First-principles data

Within DFT-r2SCAN, the Mo_Si substitutional defect at the (110) twin boundary in MnP-type NiSi (most stable site, one solute atom per 0.68 nm²) is found to have a closest Mo-Si separation at the solute atom of 2.38 Å, a closest Mo-Ni separation at the solute atom of 2.46 Å, an atoms-in-molecules (AIM) charge of the Mo solute atom of 0.59 e, a magnetic moment of the Mo solute (Hirshfeld) of 0.00 μ_B and an atomic volume of the Mo solute (Voronoi) of 13.0 Å^3.